NaLuO2 [I41/amd] by DFT (PBE) → atomic volume 12.7 Å^3/atom
monoclinic NbMo3S3Se2Te3 [#6] by rev-vdW-DF2 → formation energy referenced to the Pm phases of Mo4S3Se2Te3 and Nb4S3Se2Te3 15.62 meV atom⁻¹
hexagonal Pt6GeSi2 [#174] by optB88-vdW → atomic volume 15.4 Å^3/atom
Heusler-type Mn3Si by DFT (PBEsol) (remark: doubtful) → DOS within ~0.4 eV of EF 0.858 states/eV per atom, spin polarisation near the Fermi level 69.68 %, maximum site-projected spin moment 2.235 μ_B; vs measured: ordered moment 1.72 μB (D0_3, for Mn, 4.2 K, C site)
monoclinic ordered Cd0.6Hg0.2Zn0.2Se [#8] by DFT (PBEsol) → ΔHf -0.51 eV per atom
tetragonal HfN [#139] by DFT-LDA → DOS within ~0.4 eV of EF 0.306 states/eV per atom
Pt3Zn, thin film exposing the (111) face, ca. 9 Å thick, outermost zinc exchanged for lithium by DFT (PBEsol) → work function φ 5.04 eV
monoclinic ordered MoS1.5Se0.5 [#11] by r2SCAN meta-GGA → computed smallest direct gap 1.545 eV
tetragonal ordered Hf0.5Zr0.5Se2 [#119], (1 0 0)-oriented surface, film thickness 7.9 Å by DFT (PBEsol) → surface energy γ 0.40 J/m2
cubic NbNiSi [#216], (1 1 0)-oriented surface, film thickness 9.8 Å by PBE+rVV10L → work function φ 4.64 eV
Ge2SnSiO8 [Immm], neutral Ge vacancy, 36-atom cell by DFT (PBEsol) → average outward displacement of the defect's nearest neighbors 0.104 Å, maximum host-atom displacement Δr_max 0.244 Å
tetragonal LiMnAs [#129], (1 0 0)-oriented surface, film thickness 7.6 Å by PET-OMat-S (machine-learned potential) (remark: not the ground state) → surface energy γ 0.70 J/m2